First-principles data

According to r2SCAN with HSE06 band edges, interstitial titanium in orthorhombic ordered Hf0.5Zr0.5O2 [Cmmm] (remark: a lower state may be missing; less sure for a partly filled d or f shell; the host's gap may be too narrow) has a (3+/2+) defect level above the top of the valence band of 3.56 eV, a (3+/2+) defect level below the bottom of the conduction band of 1.74 eV, a (2+/1+) defect level above the top of the valence band of 4.21 eV and a (2+/1+) defect level below the bottom of the conduction band of 1.08 eV.
According to r2SCAN+rVV10//rev-vdW-DF2, MoCl2* dissociation to MoCl* + Cl* on I/Mo(110) with 6.2 I atoms/nm² (slab area 1.12 × 10⁻¹⁴ cm² per cell) (remark: the same calculation in rev-vdW-DF2 missed its lab check on clean surfaces' barriers) has an activation energy (E_a) relative to the adsorbed reactant state of 0.37 eV, a reverse activation barrier from the separately adsorbed products of 0.90 eV and a coverage-induced shift of the transition-state energy from its clean-surface value, both relative to the gas phase of 1.78 eV.